First-principles data

When an Y_Hf-C_O pair in baddeleyite-type HfO2 (charge 0, spin 1/2, on the O site with 3 Hf at a mean 2.08 Å, about C1 symmetry, nucleus: Hf with 6 O at 2.07 to 2.27 Å and 1 C at 2.23 Å, 2.23 Å from the atom with the most spin) is calculated with r2SCAN on HSE06 geometries (remark: the isotropic part lacks core polarization), the isotropic hyperfine coupling constant of ¹⁷⁷Hf is -26.4 MHz and the ¹⁷⁷Hf dipolar HFC A_dip (A∥ = A_iso + 2A_dip) is 1.01 MHz.